DFT results

Task: estimate the rev-vdW-DF2 result for the loss of one H atom from adsorbed CH2C(CH)CH2 to the Al/Ru-terminated RuAl(110) surface, leaving CH2C(C)CH2* and H*.
Answer: transition-state C–H bond length for the bond being broken 1.61 Å, imaginary frequency of the transition state (magnitude, rigid slab) 759 cm-1, Bader charge on the adsorbate in the transition state (net) -1.23 e and change in forward activation energy on including zero-point energy -0.09 eV

Q: What does rev-vdW-DF2 give for the dissociation of Co(CH2CHCH2)(CO)3* into Co(CH2CHCH)(CO)3* and H* on the Si-terminated CoSi2(111) surface precovered with 16.1 Si atoms/nm² (1.49 nm² cell) (remark: the barrier may be too low, as DFT didn't follow the whole path)?
A: The transition-state C–H bond length for the bond being broken is 1.71 Å, the imaginary frequency of the transition state (magnitude, rigid slab) is 629 cm-1, the Bader charge on the adsorbate in the transition state (net) is -1.22 e and the change in forward activation energy on including zero-point energy is -0.10 eV.

Q: What does rev-vdW-DF2 give for the elementary step Ir(MeNC(Me)NMe)(CO)2* → Ir(CH3NC(CH3)NCH2)(CO)2* + H* on a CO-precovered (5.6 nm⁻²) Ir(111) slab (1.61 nm² cell, Me-amd: N,N'-dimethylacetamidinate)?
A: The transition-state C–H bond length for the bond being broken is 1.53 Å, the imaginary frequency of the transition state (magnitude, rigid slab) is 796 cm-1, the Bader charge on the adsorbate in the transition state (net) is -0.06 e and the change in forward activation energy on including zero-point energy is -0.09 eV.

Q: What does rev-vdW-DF2 give for the reaction Rh(acac)(cod)* → Rh(CH3C(O)CHC(CH2)O)(cod)* + H* on Rh(211) precovered with 7.3 CO per nm² (1.78 nm² cell, acac: acetylacetonate, cod: 1,5-cyclooctadiene) (remark: the barrier may be too high, as the path starts above the reactants' lowest state)?
A: The transition-state C–H bond length for the bond being broken is 1.47 Å, the imaginary frequency of the transition state (magnitude, rigid slab) is 844 cm-1, the Bader charge on the adsorbate in the transition state (net) is 0.25 e and the change in forward activation energy on including zero-point energy is -0.14 eV.

Task: estimate the rev-vdW-DF2 result for CpRu(CO)2Et* → CpRu(CO)2(CHCH3)* + H* on Ru(0001) with 5.0 C2H5 per nm² preadsorbed (1.59 nm² cell) (remark: the layer rearranges into a higher form than its reference, and a lower one may exist; the search may have missed a lower arrangement of the layer).
Answer: transition-state C–H bond length for the bond being broken 1.50 Å, imaginary frequency of the transition state (magnitude, rigid slab) 566 cm-1, Bader charge on the adsorbate in the transition state (net) -0.97 e and change in forward activation energy on including zero-point energy -0.15 eV